{"formula": "monoclinic Mn3Ni2Be20Al5", "sg": "C2, No. 5", "case": "wavelength: 633, thickness: 10", "xc": "r2SCAN meta-GGA", "plasma energy (minimum over polarisation directions) [eV]": 1.22, "principal plasma energy ratio ħω_p,mid/ħω_p,max": 0.83, "R(633 nm) [%]": 50, "plasmonic quality factor −ε_1/ε_2 at 633 nm": 0.00, "CIELAB L*": 75, "colour coordinate a*": 1}